Computed values

* reaction Ni(CH2CHCH2)(Cp)* → Ni(CH2CHCH2)* + (Cp)* on Al/Ni-terminated NiAl(110) precovered with 10.7 H per nm², cell cross-section 0.94 nm^2: rev-vdW-DF2 (remark: a lower path may have been missed; DFT didn't follow the whole path) transition-state Ni–C bond length for the bond being broken 2.06 Å, magnitude of the imaginary frequency at the transition state in the rigid-slab approximation 116 cm-1, net atomic Bader charges summed over the adsorbate in the transition state 0.09 e, ZPVE correction to the forward barrier height -0.05 eV